DFT results

selenium dioxide in #19, window: 700 1400 by HSE06+D3 => position of the strongest Raman peak between 700 and 1400 cm⁻¹ (HSE06) 925 cm⁻¹, HSE06-calculated scattering efficiency S of the strongest Raman band in the 700–1400 cm⁻¹ region 659.1 10⁻⁹ per cm and steradian, HSE06 differential Raman cross section per unit volume summed over all non-LO lines between 700 and 1400 cm⁻¹ 686.9 10⁻⁹ per cm and steradian, area of the dominant Raman band in the 700–1400 cm⁻¹ window normalised to the whole-spectrum area, from the HSE06 hybrid functional 30 %, highest Γ-point phonon frequency without LO–TO splitting (HSE06) 1005 cm⁻¹